PET-MAD-S 1.6 (machine-learned potential) run on Ag4Au2TaNbSe8 [P-4m2] finished: bulk modulus K = 25 GPa